Calculations on CrGa (No. 166) with r²SCAN yield a net magnetic moment μ of 0.04 μ_B/atom.
Calculations on Y6Cu5Zn (No. 65) with r²SCAN yield a bare Drude plasma energy of 4.34 eV, a smallest principal Drude plasma energy ħω_p of 4.21 eV, a lowest bulk plasmon energy of 12.12 eV, a −ε′/ε″ (633 nm) of 0.34, a solar absorptivity of the opaque material of 40 % and a daylight transmission at 10 nm thickness of 47 %.
Calculations on Sc2CoPd (No. 123) with r²SCAN yield an ωp of 5.26 eV, an rms Fermi velocity ⟨v_F²⟩^(1/2) of 6.68 ×10⁵ m/s, a λ × ρ0 of 12.4 ×10⁻¹⁶ Ω m², a minimum plasma frequency of 4.73 eV, an ωp,max of 5.50 eV and a ρλ along the most favorable axis of 11.3 ×10⁻¹⁶ Ω m².
With r²SCAN, we obtain for Zr4C3P (No. 166) an elastic stiffness constant C11 of 386 GPa, an elastic stiffness constant C12 of 104 GPa, an elastic stiffness constant C13 of 112 GPa, an elastic stiffness constant C33 of 376 GPa, an elastic stiffness constant C44 of 159 GPa and an elastic stiffness constant C14 of -14.9 GPa.
With r²SCAN, we obtain for Zr3MnIr2 (No. 65) an ωp of 4.21 eV, an rms Fermi velocity ⟨v_F²⟩^(1/2) of 3.78 ×10⁵ m/s, a λ × ρ0 of 11.6 ×10⁻¹⁶ Ω m², a minimum plasma frequency of 4.12 eV, an ωp,max of 4.34 eV and a ρλ along the most favorable axis of 10.7 ×10⁻¹⁶ Ω m².
Calculations on Cu3NiCr8S16 (No. 160) with r²SCAN yield a cell volume per atom of 17.0 Å^3/atom.
Calculations on MgZn2-type KAg2 with r²SCAN yield an ε2^inter(3 eV) of 3.3 and an ε2^inter(5 eV) of 2.7.
With r2SCAN+rVV10 shifted to the HSE06 gap, we obtain for aluminium monoselenide (AlSe) (No. 194) a refractive index for 589 nm light polarised normal to the c axis of 2.73 and a refractive index n in the crystallographic c direction at λ = 589 nm of 2.57.
Calculations on Zr6PtC4 (Cmcm) with r²SCAN yield a L* (CIELAB colour) of 70, a redness (a*) of 2, a b* coordinate in CIELAB colour space of -1 and a CIELAB chroma of 2.
Calculations on HfSn(BO3)2 (No. 148) with r²SCAN yield a bulk modulus K of 116 GPa.
Calculations on Cu6MgOF11 (P1) with r²SCAN yield a m(O) of 0.13 μ_B.
With r²SCAN, we obtain for Mg2PdAu (P4/mmm) a L* (CIELAB colour) of 87, a redness (a*) of 3, a b* coordinate in CIELAB colour space of -1 and a CIELAB chroma of 3.